Relaxed structures from a DFT study of the reaction O-SiMe3* + Ta(NMe2)5 → O-Ta(NMe2)4* + SiMe3(NMe2) (inhibitor's displacement; following O-H* + SiMe3(NMe2) → O-SiMe3* + HNMe2; the grafted Si is bonded to one O of the surface) on α-cristobalite SiO2(101) with 4.9 single silanols per nm²

They can include metastable forms and reference structures, such as a clean host or a free molecule. Learned potentials proposed many of the starting structures, and made any amorphous part.

A slab (C13H54N5O64Si33Ta), relaxed in r2SCAN+rVV10 with the first 40 atoms held:
170
Lattice="12.8567 0 0 -2.0524 12.6918 0 0 0 27.5" pbc="T T F"
H 7.08 2.814 6
H 3.353 5.987 6
H -0.375 9.16 6
H 8.755 12.333 6
H 1.73 0.184 6.474
H 10.859 3.357 6.474
H 7.132 6.53 6.474
H 3.405 9.703 6.474
O 5.86 1.102 7.332
O 2.133 4.275 7.332
O 11.262 7.448 7.332
O 7.535 10.621 7.332
Si 6.589 2.542 7.355
Si 2.862 5.715 7.355
Si -0.866 8.888 7.355
Si 8.264 12.061 7.355
Si 2.254 0.294 7.843
O 9.266 0.518 7.774
Si 11.383 3.467 7.843
O 5.539 3.691 7.774
Si 7.656 6.64 7.843
O 1.812 6.864 7.774
Si 3.929 9.813 7.843
O 10.942 10.037 7.774
O 0 2.816 7.898
O 9.129 5.989 7.898
O 5.402 9.162 7.898
O 1.675 12.335 7.898
Si 5.232 0.017 8.345
O 2.383 1.84 8.29
Si 1.505 3.19 8.345
O 11.512 5.013 8.29
Si 10.634 6.363 8.345
O 7.785 8.186 8.29
Si 6.907 9.536 8.345
O 4.058 11.358 8.29
O 7.806 2.577 8.414
O 4.078 5.75 8.414
O 0.351 8.923 8.414
O 9.48 12.096 8.414
Si 5.381 4.896 8.846
Si 1.649 8.064 8.85
Si 10.774 11.237 8.849
Si 9.108 1.719 8.854
O 10.408 2.676 8.864
O 6.682 5.851 8.862
O 2.951 9.02 8.865
O -0.774 12.186 8.867
O 1.538 3.82 9.827
O 10.678 7.005 9.823
O 6.94 10.191 9.818
O 5.211 0.611 9.853
O 5.214 4.332 10.347
O 1.453 7.462 10.335
O 10.519 10.661 10.335
O 8.935 1.15 10.356
O 0.172 2.07 11.234
O 9.27 5.292 11.218
O 5.506 8.499 11.194
Si 4.623 0.383 11.346
Si 0.902 3.516 11.273
Si 10.033 6.718 11.266
Si 6.289 9.918 11.264
O 1.787 11.658 11.39
O -0.168 4.679 11.625
O 8.992 7.894 11.627
O 5.274 11.11 11.644
O 3.618 1.59 11.729
Si 11.073 10.794 11.847
Si 9.449 1.337 11.882
Si 5.718 4.549 11.868
Si 1.959 7.63 11.862
O -0.32 10.128 11.935
O 10.924 0.717 12.09
O 7.183 3.917 12.109
O 3.446 7.035 12.057
O 9.567 2.899 12.284
O 5.851 6.113 12.264
Si 4.973 7.468 12.33
O 2.053 9.182 12.286
O -1.629 12.34 12.294
O 5.836 0.411 12.415
Si 12.475 1.047 12.369
O 2.057 3.566 12.396
Si 8.731 4.274 12.363
O 11.201 6.725 12.388
O 7.462 9.902 12.378
Si 1.179 10.541 12.391
Si -0.355 5.832 12.747
O 8.416 0.562 12.844
Si 3.407 2.772 12.825
O 4.664 3.792 12.817
O 0.944 6.793 12.808
Si 8.766 9.031 12.758
O 10.055 10.008 12.834
Si 5.103 12.243 12.795
O -0.179 1.737 13.835
O 8.933 4.98 13.825
O 5.109 8.199 13.782
O 1.22 11.085 13.897
H 6.005 8.268 14.138
H 0.693 1.633 14.238
H 9.833 4.936 14.178
O -0.697 5.144 14.186
O 8.424 8.327 14.187
O 3.173 2.197 14.311
H -0.339 4.262 14.337
H 8.714 7.415 14.303
H 4.658 10.659 14.299
O 4.967 11.57 14.26
H 6.157 2.193 14.444
H 2.528 5.27 14.587
H -1.067 9.077 14.673
H 4.283 5.287 14.845
H 0.427 8.147 14.875
H 3.82 2.457 15.027
H 6.362 3.838 15.068
C 3.329 5.641 15.243
H 3.327 6.738 15.166
C -0.172 8.961 15.29
C 6.269 2.792 15.355
Si 0.805 10.542 15.413
H 4.913 0.571 15.673
H -1.215 11.914 15.683
H 7.201 2.48 15.844
H 2.932 9.391 15.844
H 2.294 0.174 15.987
N 5.115 2.591 16.239
H 6.107 7.386 16.178
C -0.229 11.895 16.156
H 7.745 5.536 16.334
H -0.498 8.65 16.288
C 2.39 10.207 16.334
H 3.051 11.075 16.364
C 5.018 1.17 16.586
H 2.078 2.653 16.616
N 3.129 5.187 16.605
H 1.066 5.631 16.562
H 4.528 7.2 16.968
H 5.921 0.823 17.105
C 5.589 6.978 17.056
H 4.154 0.988 17.226
N 5.815 5.554 17.178
C 1.96 5.816 17.177
H 2.079 6.91 17.231
H -0.379 11.765 17.231
C 7.245 5.306 17.285
H 2.193 9.894 17.362
Ta 4.509 4.036 17.532
H 7.447 4.261 17.527
C 1.833 2.65 17.679
H 0.922 3.251 17.817
H 5.986 7.52 17.929
H 1.588 1.62 17.969
H 7.71 5.929 18.062
H 1.774 5.446 18.186
N 2.938 3.154 18.479
H 5.129 1.701 19.294
N 5.504 3.775 19.278
H 5.973 5.775 19.702
C 5.619 2.467 19.896
C 2.559 3.158 19.876
H 6.676 2.189 20.009
H 1.618 3.708 20.027
C 6.039 4.789 20.159
H 2.391 2.138 20.252
H 7.092 4.588 20.406
H 3.328 3.63 20.483
H 5.17 2.44 20.9
H 5.491 4.819 21.114

A slab (C13H54N5O64Si33Ta), relaxed in r2SCAN+rVV10 with the first 40 atoms held:
170
Lattice="12.8567 0 0 -2.0524 12.6918 0 0 0 27.5" pbc="T T F"
H 7.08 2.814 6
H 3.353 5.987 6
H -0.375 9.16 6
H 8.755 12.333 6
H 1.73 0.184 6.474
H 10.859 3.357 6.474
H 7.132 6.53 6.474
H 3.405 9.703 6.474
O 5.86 1.102 7.332
O 2.133 4.275 7.332
O 11.262 7.448 7.332
O 7.535 10.621 7.332
Si 6.589 2.542 7.355
Si 2.862 5.715 7.355
Si -0.866 8.888 7.355
Si 8.264 12.061 7.355
Si 2.254 0.294 7.843
O 9.266 0.518 7.774
Si 11.383 3.467 7.843
O 5.539 3.691 7.774
Si 7.656 6.64 7.843
O 1.812 6.864 7.774
Si 3.929 9.813 7.843
O 10.942 10.037 7.774
O 0 2.816 7.898
O 9.129 5.989 7.898
O 5.402 9.162 7.898
O 1.675 12.335 7.898
Si 5.232 0.017 8.345
O 2.383 1.84 8.29
Si 1.505 3.19 8.345
O 11.512 5.013 8.29
Si 10.634 6.363 8.345
O 7.785 8.186 8.29
Si 6.907 9.536 8.345
O 4.058 11.358 8.29
O 7.806 2.577 8.414
O 4.078 5.75 8.414
O 0.351 8.923 8.414
O 9.48 12.096 8.414
Si 5.38 4.895 8.85
Si 10.774 11.236 8.848
Si 9.106 1.719 8.852
O 10.408 2.675 8.864
O 6.681 5.85 8.863
Si 1.651 8.067 8.851
O 2.953 9.021 8.864
O -0.774 12.187 8.867
O 5.261 0.614 9.846
O 1.506 3.82 9.834
O 10.677 7.024 9.812
O 6.926 10.181 9.824
O 8.919 1.148 10.349
O 10.528 10.647 10.331
O 5.205 4.327 10.352
O 1.47 7.492 10.35
O 9.247 5.317 11.183
Si 10.008 6.744 11.244
O 5.495 8.514 11.249
Si 4.628 0.383 11.312
O 0.127 2.114 11.274
Si 0.877 3.549 11.295
Si 6.28 9.932 11.277
O 1.763 11.677 11.329
O 3.631 1.613 11.63
O 8.967 7.925 11.594
O 5.269 11.135 11.642
O -0.149 4.736 11.683
Si 11.062 10.806 11.847
Si 9.427 1.352 11.874
Si 5.71 4.537 11.877
Si 1.958 7.687 11.881
O -0.326 10.153 11.973
O 10.889 0.706 12.086
O 7.185 3.926 12.107
O 3.432 7.073 12.114
O 9.569 2.918 12.248
Si 8.737 4.294 12.339
O 5.821 6.099 12.271
O 2.061 9.242 12.299
O -1.652 12.361 12.26
O 5.787 0.399 12.44
Si 12.433 1.056 12.381
O 2.063 3.573 12.395
O 11.168 6.762 12.369
Si 4.971 7.469 12.376
O 7.456 9.933 12.387
Si 1.176 10.596 12.383
Si 8.755 9.044 12.747
O 8.372 0.609 12.84
Si 3.402 2.748 12.759
O 4.67 3.749 12.83
Si -0.372 5.918 12.772
O 0.919 6.885 12.824
O 10.048 10.016 12.837
Si 5.084 12.26 12.8
O 8.971 5.015 13.786
O 5.148 8.149 13.847
O -0.256 1.688 13.867
O 1.246 11.224 13.861
H 9.866 4.945 14.148
H 0.63 1.67 14.247
O 3.091 2.071 14.208
O -0.761 5.332 14.238
H 6.055 8.203 14.181
O 8.408 8.31 14.16
H 8.717 7.402 14.266
H 4.716 10.651 14.299
O 4.966 11.58 14.263
H 3.713 1.407 14.521
H 2.244 4.775 14.584
H 6.516 3.678 14.725
H -0.107 4.843 14.747
H -0.658 8.886 14.717
H 3.839 5.44 14.952
H 0.975 8.366 15.144
H -1.517 11.833 15.144
H 2.395 6.442 15.153
C 2.798 5.425 15.279
C 0.168 9.052 15.414
Si 0.733 10.825 15.397
H 6.273 5.257 15.491
C 6.547 4.218 15.678
H 1.69 0.317 15.789
H 5.806 1.682 15.765
C -0.675 11.962 15.828
H 7.586 4.193 16.033
H 4.163 8.217 16.272
H 2.993 10.394 16.307
H 0.744 4.119 16.4
H -0.183 8.774 16.412
H 2.586 12.102 16.433
C 2.182 11.092 16.53
N 5.646 3.598 16.637
N 2.674 4.937 16.634
C 5.923 2.177 16.742
H 2.844 2.285 16.72
H 6.512 7.523 16.73
H -1.037 11.769 16.841
H 0.772 5.825 16.9
C 1.291 4.859 17.019
H 6.959 1.994 17.06
H 2.861 7.367 17.131
C 3.902 7.683 17.197
N 4.771 6.546 17.41
H 5.257 1.699 17.459
C 6.132 7.008 17.625
H 1.896 10.944 17.574
C 2.617 2.101 17.771
Ta 4.34 4.585 17.754
H 6.8 6.174 17.844
H 1.522 2.118 17.888
H 2.946 1.082 18.026
H 3.988 8.407 18.023
H 1.185 4.544 18.057
H 6.197 7.722 18.459
N 3.274 3.078 18.621
H 6.018 2.907 19.538
N 5.192 4.841 19.576
C 2.855 2.891 19.992
H 4.529 6.785 19.985
H 1.759 2.957 20.085
C 5.94 3.769 20.202
H 3.142 1.899 20.369
H 6.959 4.101 20.449
C 5.043 5.959 20.478
H 3.296 3.649 20.636
H 6.021 6.321 20.831
H 5.476 3.426 21.14
H 4.465 5.688 21.376

A slab (C13H54N5O64Si33Ta), relaxed in r2SCAN+rVV10 with the first 40 atoms held:
170
Lattice="12.8567 0 0 -2.0524 12.6918 0 0 0 27.5" pbc="T T F"
H 7.08 2.814 6
H 3.353 5.987 6
H -0.375 9.16 6
H 8.755 12.333 6
H 1.73 0.184 6.474
H 10.859 3.357 6.474
H 7.132 6.53 6.474
H 3.405 9.703 6.474
O 5.86 1.102 7.332
O 2.133 4.275 7.332
O 11.262 7.448 7.332
O 7.535 10.621 7.332
Si 6.589 2.542 7.355
Si 2.862 5.715 7.355
Si -0.866 8.888 7.355
Si 8.264 12.061 7.355
Si 2.254 0.294 7.843
O 9.266 0.518 7.774
Si 11.383 3.467 7.843
O 5.539 3.691 7.774
Si 7.656 6.64 7.843
O 1.812 6.864 7.774
Si 3.929 9.813 7.843
O 10.942 10.037 7.774
O 0 2.816 7.898
O 9.129 5.989 7.898
O 5.402 9.162 7.898
O 1.675 12.335 7.898
Si 5.232 0.017 8.345
O 2.383 1.84 8.29
Si 1.505 3.19 8.345
O 11.512 5.013 8.29
Si 10.634 6.363 8.345
O 7.785 8.186 8.29
Si 6.907 9.536 8.345
O 4.058 11.358 8.29
O 7.806 2.577 8.414
O 4.078 5.75 8.414
O 0.351 8.923 8.414
O 9.48 12.096 8.414
Si 5.38 4.896 8.848
Si 1.649 8.065 8.85
Si 10.773 11.237 8.849
Si 9.107 1.719 8.853
O 10.409 2.675 8.863
O 6.681 5.85 8.863
O 2.952 9.02 8.865
O -0.773 12.185 8.867
O 1.538 3.809 9.836
O 10.681 7.014 9.817
O 6.935 10.187 9.82
O 5.236 0.609 9.852
O 1.451 7.47 10.337
O 10.509 10.663 10.334
O 8.928 1.155 10.355
O 5.207 4.329 10.35
O 9.272 5.289 11.193
O 5.497 8.504 11.206
Si 4.632 0.373 11.333
O 0.176 2.066 11.251
Si 0.902 3.513 11.286
Si 10.027 6.72 11.254
Si 6.287 9.919 11.269
O 1.782 11.657 11.362
O -0.159 4.677 11.645
O 8.979 7.89 11.611
O 5.276 11.116 11.647
O 3.633 1.593 11.691
Si 11.06 10.789 11.847
Si 9.44 1.344 11.882
Si 5.718 4.545 11.87
Si 1.949 7.643 11.866
O -0.329 10.131 11.922
O 10.911 0.714 12.084
O 7.189 3.927 12.102
O 3.436 7.048 12.063
O 9.567 2.905 12.283
O 5.831 6.109 12.263
Si 4.964 7.471 12.34
O 2.043 9.194 12.294
O -1.646 12.334 12.305
O 5.817 0.398 12.433
Si 12.46 1.042 12.378
O 2.062 3.557 12.415
Si 8.738 4.285 12.353
O 11.192 6.73 12.376
O 7.461 9.902 12.38
Si 1.167 10.554 12.376
O 8.401 0.576 12.843
Si 3.415 2.758 12.795
O 4.68 3.763 12.827
Si -0.365 5.844 12.751
O 0.93 6.808 12.805
Si 8.759 9.017 12.754
O 10.051 9.992 12.834
Si 5.099 12.245 12.803
O -0.217 1.729 13.845
O 8.951 5.016 13.799
O 5.112 8.194 13.795
O 1.196 11.135 13.87
H 9.848 4.964 14.16
O -0.729 5.179 14.196
H 5.999 8.203 14.178
O 8.42 8.295 14.173
H 0.647 1.637 14.266
O 3.13 2.152 14.279
H 8.681 7.37 14.264
H 4.71 10.642 14.303
O 4.968 11.568 14.266
H -0.338 4.322 14.4
H -1.001 9.005 14.593
H 3.842 1.674 14.713
H 3.856 5.18 14.724
H 6.412 3.428 14.794
H 2.098 5.394 14.774
H 6.095 5.749 14.916
H 0.532 8.176 14.909
H 3.149 6.794 14.956
C 3.051 5.729 15.213
C -0.137 8.965 15.261
Si 0.735 10.606 15.381
H -1.36 11.891 15.453
C 6.503 3.407 15.889
H 2.05 0.209 15.96
C 6.063 5.719 16.015
H 2.879 9.582 15.989
C -0.432 11.9 16.034
H 7.563 3.589 16.117
H 1.388 3.858 16.1
H 6.245 2.409 16.235
H -0.498 8.666 16.249
H 2.923 11.318 16.305
H 7.08 5.952 16.365
H 5.384 6.5 16.358
C 2.297 10.426 16.373
H 0.901 2.208 16.54
N 5.654 4.412 16.505
N 3.087 5.531 16.641
C 1.16 3.201 16.938
H 1.044 6.063 16.88
H 5.461 0.638 17.102
H 2.195 7.39 17.079
H -0.696 11.724 17.079
H 3.721 1.003 17.164
C 2.042 6.317 17.271
H 0.258 3.576 17.446
H 2.092 10.231 17.428
C 4.645 1.01 17.744
Ta 4.062 4.119 17.741
N 2.285 3.117 17.849
N 4.919 2.331 18.247
H 1.727 1.153 18.445
H 7.019 2.017 18.369
H 2.03 6.163 18.352
H 4.538 0.273 18.556
H 5.895 6.317 18.646
C 1.979 2.133 18.875
C 6.166 2.33 18.991
H 6.386 3.324 19.383
N 4.343 5.127 19.415
H 1.105 2.454 19.461
H 2.821 2 19.553
C 5.315 6.191 19.56
H 6.113 1.631 19.839
H 4.826 7.147 19.79
H 6.017 5.972 20.378
H 2.836 4.131 20.487
C 3.588 4.906 20.63
H 3.071 5.825 20.944
H 4.245 4.598 21.455

A slab (C13H54N5O64Si33Ta), relaxed in r2SCAN+rVV10 with the first 40 atoms held:
170
Lattice="12.8567 0 0 -2.0524 12.6918 0 0 0 27.5" pbc="T T F"
H 7.08 2.814 6
H 3.353 5.987 6
H -0.375 9.16 6
H 8.755 12.333 6
H 1.73 0.184 6.474
H 10.859 3.357 6.474
H 7.132 6.53 6.474
H 3.405 9.703 6.474
O 5.86 1.102 7.332
O 2.133 4.275 7.332
O 11.262 7.448 7.332
O 7.535 10.621 7.332
Si 6.589 2.542 7.355
Si 2.862 5.715 7.355
Si -0.866 8.888 7.355
Si 8.264 12.061 7.355
Si 2.254 0.294 7.843
O 9.266 0.518 7.774
Si 11.383 3.467 7.843
O 5.539 3.691 7.774
Si 7.656 6.64 7.843
O 1.812 6.864 7.774
Si 3.929 9.813 7.843
O 10.942 10.037 7.774
O 0 2.816 7.898
O 9.129 5.989 7.898
O 5.402 9.162 7.898
O 1.675 12.335 7.898
Si 5.232 0.017 8.345
O 2.383 1.84 8.29
Si 1.505 3.19 8.345
O 11.512 5.013 8.29
Si 10.634 6.363 8.345
O 7.785 8.186 8.29
Si 6.907 9.536 8.345
O 4.058 11.358 8.29
O 7.806 2.577 8.414
O 4.078 5.75 8.414
O 0.351 8.923 8.414
O 9.48 12.096 8.414
Si 5.382 4.897 8.841
Si 10.775 11.236 8.848
Si 9.108 1.719 8.855
O 10.408 2.677 8.863
O 6.68 5.854 8.863
Si 1.65 8.064 8.851
O 2.952 9.02 8.865
O -0.775 12.188 8.867
O 5.221 0.628 9.847
O 1.513 3.816 9.835
O 10.672 7.025 9.81
O 6.936 10.178 9.823
O 5.218 4.314 10.334
O 1.467 7.466 10.343
O 10.53 10.643 10.329
O 8.94 1.152 10.358
O 9.254 5.315 11.198
Si 10.005 6.747 11.242
O 5.462 8.542 11.243
Si 4.615 0.394 11.331
O 0.134 2.11 11.281
Si 0.892 3.542 11.299
Si 6.278 9.942 11.271
O 1.762 11.678 11.331
O 8.957 7.92 11.589
O 5.284 11.157 11.625
O 3.611 1.6 11.72
O -0.145 4.728 11.675
Si 5.722 4.559 11.849
Si 11.067 10.796 11.845
Si 9.44 1.357 11.888
Si 1.959 7.665 11.872
O -0.323 10.138 11.968
O 10.902 0.719 12.126
O 7.185 3.931 12.113
O 3.432 7.048 12.11
O 5.853 6.129 12.208
O 9.572 2.923 12.264
O 2.071 9.225 12.259
O -1.643 12.35 12.257
O 5.808 0.411 12.42
Si 12.456 1.05 12.391
O 2.063 3.564 12.409
Si 8.735 4.296 12.353
O 11.173 6.776 12.358
Si 4.967 7.471 12.355
O 7.445 9.922 12.391
Si 1.185 10.576 12.367
Si 8.75 9.039 12.743
Si 3.425 2.777 12.818
O 4.662 3.822 12.806
Si -0.38 5.911 12.756
O 0.918 6.873 12.83
O 10.042 10.009 12.826
Si 5.09 12.27 12.792
O 8.384 0.612 12.851
O 8.951 5.012 13.806
O 5.142 8.121 13.843
O -0.186 1.67 13.883
O 1.273 11.167 13.851
H 0.722 1.693 14.207
H 9.855 4.971 14.152
O -0.8 5.316 14.215
H 8.704 7.384 14.244
H 6.052 8.187 14.164
O 8.414 8.301 14.157
H 4.755 10.621 14.249
O 4.962 11.56 14.244
O 3.278 2.21 14.323
H -0.2 4.697 14.642
H 6.286 2.498 14.723
H 5.968 4.908 14.688
H 3.316 4.893 14.846
H 1.651 4.352 14.948
H 3.817 2.745 14.975
H 0.9 8.269 15.095
H -1.416 10.21 15.144
H 2.057 6.037 15.339
C 2.405 4.999 15.431
H 2.56 8.805 15.371
Si 0.989 10.731 15.424
H -1.185 11.921 15.497
C 5.671 4.862 15.741
C 1.52 8.96 15.673
C -0.836 10.915 15.746
C 6.028 2.511 15.791
H 4.983 5.69 15.926
H 5.619 1.532 16.043
N 5.057 3.571 16.059
H 3.784 0.219 16.275
H 6.584 5.03 16.334
H 3.067 11.757 16.262
H 6.956 2.654 16.361
C 2.002 11.873 16.477
H 1.816 2.082 16.572
H 1.434 8.68 16.727
N 2.6 4.622 16.808
H -1.079 10.729 16.795
H 0.519 4.52 17.173
H 1.765 0.588 17.52
H 1.246 6.096 17.51
H 1.842 11.677 17.54
C 1.751 1.683 17.584
C 1.422 5.012 17.568
H 3.799 6.696 17.692
Ta 4.067 3.65 17.871
H 0.784 1.974 18.017
H 6.788 1.04 18.351
N 2.855 2.162 18.402
H 5.056 0.763 18.56
H 1.515 4.736 18.62
H 7.714 3.204 18.661
C 4.045 6.599 18.747
N 5.65 2.763 18.818
C 5.902 1.337 18.929
H 4.969 7.161 18.942
N 4.198 5.203 19.119
H 6.69 4.563 19.157
C 6.833 3.487 19.253
H 3.246 7.075 19.333
H 2.873 0.472 19.669
C 2.801 1.567 19.725
H 6.092 1.052 19.975
H 1.851 1.806 20.223
H 3.619 1.928 20.347
H 7.072 3.262 20.304
C 4.403 5.086 20.553
H 4.557 4.047 20.84
H 5.28 5.662 20.878
H 3.536 5.476 21.102

A slab (C8H39N4O64Si32Ta), relaxed in r2SCAN+rVV10 with the first 40 atoms held:
148
Lattice="12.8567 0 0 -2.0524 12.6918 0 0 0 27.5" pbc="T T F"
H 7.08 2.814 6
H 3.353 5.987 6
H -0.375 9.16 6
H 8.755 12.333 6
H 1.73 0.184 6.474
H 10.859 3.357 6.474
H 7.132 6.53 6.474
H 3.405 9.703 6.474
O 5.86 1.102 7.332
O 2.133 4.275 7.332
O 11.262 7.448 7.332
O 7.535 10.621 7.332
Si 6.589 2.542 7.355
Si 2.862 5.715 7.355
Si -0.866 8.888 7.355
Si 8.264 12.061 7.355
Si 2.254 0.294 7.843
O 9.266 0.518 7.774
Si 11.383 3.467 7.843
O 5.539 3.691 7.774
Si 7.656 6.64 7.843
O 1.812 6.864 7.774
Si 3.929 9.813 7.843
O 10.942 10.037 7.774
O 0 2.816 7.898
O 9.129 5.989 7.898
O 5.402 9.162 7.898
O 1.675 12.335 7.898
Si 5.232 0.017 8.345
O 2.383 1.84 8.29
Si 1.505 3.19 8.345
O 11.512 5.013 8.29
Si 10.634 6.363 8.345
O 7.785 8.186 8.29
Si 6.907 9.536 8.345
O 4.058 11.358 8.29
O 7.806 2.577 8.414
O 4.078 5.75 8.414
O 0.351 8.923 8.414
O 9.48 12.096 8.414
Si 9.106 1.721 8.848
O 10.409 2.675 8.864
Si 5.378 4.891 8.852
O 6.68 5.847 8.864
Si 1.651 8.064 8.858
O 2.952 9.022 8.863
Si 10.775 11.239 8.852
O -0.772 12.187 8.866
O 1.543 3.85 9.813
O 10.672 7.008 9.821
O 6.948 10.191 9.812
O 5.218 0.591 9.864
O 8.902 1.158 10.344
O 5.196 4.305 10.349
O 1.479 7.49 10.362
O 10.53 10.691 10.35
O 0.15 2.12 11.185
Si 0.882 3.565 11.249
O 9.214 5.339 11.222
O 5.451 8.529 11.179
Si 6.25 9.939 11.236
Si 10.004 6.752 11.26
Si 4.613 0.387 11.351
O 1.725 11.696 11.422
O -0.177 4.736 11.595
O 8.984 7.957 11.593
O 5.249 11.156 11.563
O 3.637 1.628 11.701
Si 9.412 1.367 11.865
Si 5.684 4.541 11.876
Si 1.936 7.683 11.907
Si 11.03 10.858 11.88
O -0.374 10.185 12.036
O 10.89 0.752 12.052
O 7.153 3.925 12.131
O 5.814 6.116 12.204
O 3.424 7.111 12.165
Si 12.429 1.121 12.331
O 9.539 2.93 12.255
Si 4.98 7.49 12.337
O 2 9.238 12.325
O -1.67 12.413 12.31
O 2.041 3.615 12.372
Si 8.7 4.304 12.365
O 11.165 6.756 12.388
O 7.4 9.93 12.371
O 5.798 0.392 12.457
Si 1.134 10.597 12.458
Si -0.385 5.866 12.741
Si 8.719 9.076 12.732
O 8.381 0.588 12.826
Si 3.367 2.791 12.795
O 0.9 6.844 12.832
O 9.973 10.09 12.839
Si 5.093 12.236 12.767
O 4.634 3.797 12.855
O -0.262 1.889 13.762
O 8.923 5.003 13.823
O 5.282 8.184 13.781
O 1.19 11.152 13.966
H 6.207 8.171 14.07
O 8.351 8.334 14.139
H 0.605 1.805 14.183
H -0.451 4.216 14.243
H 9.828 4.965 14.164
O -0.734 5.136 14.156
H 4.991 10.512 14.192
O 5.002 11.475 14.189
O 2.963 2.195 14.251
H 8.695 7.442 14.272
H -0.472 8.682 14.511
H 3.489 1.528 14.703
H 3.269 9.326 14.838
H 10.704 8.883 15.016
H 2.908 7.619 15.091
H -1.23 12.552 15.18
H 4.93 0.344 15.259
C -1.125 8.783 15.38
C 2.995 8.591 15.593
Ta 1.036 10.794 15.867
H -1.062 7.849 15.956
H 1.103 1.381 16.071
H 6.354 0.146 16.245
C 1.032 0.288 16.162
N 1.739 8.946 16.221
N -0.776 9.951 16.176
C 5.262 0.106 16.275
H 3.827 8.517 16.309
H 1.191 6.96 16.663
N 2.771 11.463 16.651
N 0.222 12.46 16.699
H 0.164 0.081 16.803
H 10.121 10.289 16.885
H 4.904 0.885 16.961
C 1.33 7.93 17.162
C 11.137 10.104 17.261
H 4.621 10.881 17.472
H 0.398 8.209 17.652
C 3.56 10.953 17.75
H 2.618 1.458 17.917
H 2.093 7.781 17.942
H 11.086 9.192 17.875
H -1.432 10.927 17.913
C 2.54 0.364 17.991
H 3.208 9.966 18.049
H 1.414 12.667 18.412
H 3.507 11.611 18.632
H 1.729 0.155 18.706

A slab (C8H39N4O64Si32Ta), relaxed in r2SCAN+rVV10 with the first 40 atoms held:
148
Lattice="12.8567 0 0 -2.0524 12.6918 0 0 0 27.5" pbc="T T F"
H 7.08 2.814 6
H 3.353 5.987 6
H -0.375 9.16 6
H 8.755 12.333 6
H 1.73 0.184 6.474
H 10.859 3.357 6.474
H 7.132 6.53 6.474
H 3.405 9.703 6.474
O 5.86 1.102 7.332
O 2.133 4.275 7.332
O 11.262 7.448 7.332
O 7.535 10.621 7.332
Si 6.589 2.542 7.355
Si 2.862 5.715 7.355
Si -0.866 8.888 7.355
Si 8.264 12.061 7.355
Si 2.254 0.294 7.843
O 9.266 0.518 7.774
Si 11.383 3.467 7.843
O 5.539 3.691 7.774
Si 7.656 6.64 7.843
O 1.812 6.864 7.774
Si 3.929 9.813 7.843
O 10.942 10.037 7.774
O 0 2.816 7.898
O 9.129 5.989 7.898
O 5.402 9.162 7.898
O 1.675 12.335 7.898
Si 5.232 0.017 8.345
O 2.383 1.84 8.29
Si 1.505 3.19 8.345
O 11.512 5.013 8.29
Si 10.634 6.363 8.345
O 7.785 8.186 8.29
Si 6.907 9.536 8.345
O 4.058 11.358 8.29
O 7.806 2.577 8.414
O 4.078 5.75 8.414
O 0.351 8.923 8.414
O 9.48 12.096 8.414
Si 9.1 1.72 8.843
Si 5.38 4.893 8.849
O 10.41 2.667 8.867
O 6.68 5.85 8.862
Si 1.651 8.065 8.858
O 2.952 9.022 8.863
Si 10.776 11.24 8.853
O -0.773 12.189 8.866
O 1.553 3.81 9.835
O 10.681 7.006 9.822
O 6.96 10.196 9.809
O 5.221 0.597 9.859
O 8.836 1.148 10.325
O 5.214 4.307 10.343
O 1.48 7.493 10.363
O 10.541 10.696 10.357
O 9.273 5.294 11.218
O 5.463 8.523 11.155
Si 6.263 9.929 11.23
Si 4.625 0.389 11.349
O 0.148 2.121 11.259
Si 0.925 3.545 11.293
Si 10.029 6.725 11.264
O 1.732 11.698 11.41
O -0.117 4.737 11.627
O 8.987 7.909 11.606
O 5.257 11.137 11.566
O 3.648 1.624 11.713
Si 9.391 1.32 11.83
O 10.86 0.656 11.909
Si 5.716 4.553 11.864
Si 1.955 7.69 11.902
Si 11.031 10.846 11.891
O 7.182 3.924 12.114
O 3.442 7.109 12.145
O -0.363 10.199 12.051
O 9.554 2.874 12.244
O 5.853 6.129 12.187
Si 12.358 1.088 12.316
Si 4.998 7.488 12.32
O 2.019 9.246 12.316
O 5.815 0.384 12.445
O 2.071 3.564 12.429
Si 8.736 4.263 12.356
O 11.192 6.746 12.389
O 7.414 9.905 12.365
O -1.712 12.397 12.364
Si 1.153 10.604 12.455
Si 8.724 9.041 12.732
O 8.397 0.547 12.833
Si 3.437 2.779 12.831
O 4.656 3.84 12.839
Si -0.349 5.875 12.756
O 0.926 6.865 12.845
O 9.986 10.046 12.837
Si 5.091 12.213 12.772
O 12.395 1.893 13.736
O 8.969 4.951 13.818
O 5.289 8.191 13.762
O 1.227 11.17 13.96
H 9.88 4.931 14.144
H 6.209 8.16 14.067
O 8.348 8.314 14.146
O -0.7 5.161 14.18
H 5.001 10.482 14.183
O 4.978 11.446 14.188
O 3.345 2.2 14.335
H -0.334 4.277 14.306
H 8.7 7.429 14.295
H 3.023 1.312 14.518
H 12.146 1.412 14.529
H -0.529 8.66 14.597
H 3.25 9.359 14.808
H 2.893 7.646 15.027
H -1.128 12.555 14.966
H 10.657 8.987 15.074
C 2.973 8.608 15.548
C -1.184 8.84 15.452
H 4.894 0.503 15.597
H 1.163 1.435 15.763
C 1.081 0.352 15.93
Ta 1.058 10.823 15.865
H -1.187 7.931 16.07
N 1.711 8.948 16.175
N -0.77 10.019 16.2
H 3.798 8.526 16.27
H 4.369 12.67 16.297
C 5.347 0.065 16.487
H 0.182 0.181 16.546
H 1.118 6.962 16.554
N 0.237 12.552 16.563
N 2.744 11.44 16.775
H 10.14 10.437 16.904
C 1.295 7.907 17.085
H 5.205 0.768 17.32
C 11.158 10.26 17.282
H 2.691 1.634 17.635
H 0.383 8.193 17.607
H 4.521 10.755 17.672
C 2.512 0.564 17.809
H 2.072 7.708 17.84
C 3.447 10.84 17.887
H -1.39 11.119 17.877
H 11.094 9.39 17.955
H 3.053 9.848 18.105
H 3.369 0.148 18.336
H 1.636 0.488 18.471
H 3.354 11.449 18.8
